DFT results

At the transition-state theory on HSE06-D3(BJ)//r²SCAN+rVV10 with a ωB97M-V cluster correction level, the etch step (*O)2GeF2 + HF(g) + H2O(g) → (*O)GeF3 + *OH + H2O(g) (HF breaking the Ge-O back bond, with H2O as the proton's relay; once the site has reacted with 1 HF; Ge in place of the reacting Si atom) on SiO2(101) surface in the α-cristobalite phase with a silanol number of 4.9 OH/nm² (single silanols) (1.63 nm² cell) (remark: r2SCAN+rVV10 missed its lab check on barriers; the products lie above the transition state; the saddle may be that of another motion) shows a log10 of the rate constant of crossing the barrier in s⁻¹ (from the adsorbed state, 25 °C) of -2.7, a log10 of the rate constant of crossing the barrier in s⁻¹ (from the adsorbed state, 250 °C) of 4.0 and a log10 of the rate constant of crossing the barrier in s⁻¹ (from the adsorbed state, 600 °C) of 7.6.